Simulation summary

| Crystal | Space group | experiment | Theory | Remark | E_form [eV/atom] |
|---|---|---|---|---|---|
| WPtAu | I4mm | - | RPA@r2SCAN | - | 0.0 |
| TaRuCoCu | F-43m | - | r2SCAN+rVV10 | - | 0.0 |
| W₃TaN₄ | Pm, no. 6 | - | r2SCAN+SOC | - | -0.3 |
| BaB₂SnO₆ | R-3, no. 148 | - | vdW-DF2 | - | -2.7 |
| NiSnSeS₂ | C2/m, no. 12 | - | r²SCAN | doubtful: it includes the strain energy of another functional's geometry | -0.4 |
| Mo₇Ag | P4/mmm, no. 123 | - | GGA-PBEsol | - | 0.2 |
| CaLa₂Zn₃ | P4/mmm, no. 123 | - | r2SCAN+SOC | doubtful: it includes the strain energy of another functional's geometry | -0.3 |
| Ir₂AsPO₈ | Imm2, no. 44 | - | r²SCAN | - | -1.1 |
| InAl₄N₂As₃ | I-4m2, no. 119 | - | LAK | - | -0.5 |
| Ba3Sr5Sn16 | Pm | - | GGA-PBEsol | - | -0.6 |
| LaNiGa | P4/nmm, no. 129 | - | HSE | doubtful: it includes the strain energy of another functional's geometry | -0.5 |
| HgSnS | P3m1, no. 156 | - | RPA@r2SCAN | doubtful: it includes the strain energy of another functional's geometry | -0.2 |
| half-Heusler lanthanum platinum bismuthide | F-43m, no. 216 | - | SCAN | - | -1.2 |
| Mg₄Pt₂GaSi | P-6m2, no. 187 | - | r2SCAN+rVV10+SOC | - | -0.7 |
| Pt₅AlGa | P4/mmm, no. 123 | - | optB88-vdW | - | -0.5 |
| NaLiBaSnO₄ | I-4, no. 82 | - | DFT-LDA | doubtful: it includes the strain energy of another functional's geometry | -2.3 |
| Pb₂Zn₂S₃Se | R3m, no. 160 | - | r²SCAN | - | -0.7 |
| KRb3Zn2Se4 | Cm | - | GGA-PBEsol | - | -1.0 |
| Cd₃SSeTe | Imm2, no. 44 | - | r²SCAN | - | -0.7 |
| VPdNi | P-6m2 | - | vdW-DF | - | -0.1 |
| Ti2Cr | Cmcm | - | r²SCAN | - | 0.2 |
| Sc₂NiPd | P4/mmm, no. 123 | - | rMS-RPBEl | - | -0.7 |
| SrCa₂Sb₂ | P-3m1, no. 164 | - | r²SCAN | - | -1.2 |
| barium cyanamide | R-3m, no. 166 | BaCN2 (phase not stated): formation enthalpy -63.6 kcal/mol (298 K) | PET-OMAD-S (machine-learned potential) | - | -0.8 |